First-principles data

crystal; space group; case; theory; remark; workfunction [eV]
Au3Yb; Pmmn; (100)-oriented surface, 4.9 Å film; DFT (r2SCAN); -; 4.33
AuGa; -; (10-10) film, about 10 Å thick, with In for the outermost Ga; BEEF-vdW; -; 4.26
ordered AgBr0.5Cl1.5; Pm; sheet, 5 layers; v2-sregTM; doubtful; 6.89
orthorhombic iron tetraboride; -; (010)-oriented surface, 7.9 Å film; DFT (r2SCAN); doubtful; 5.73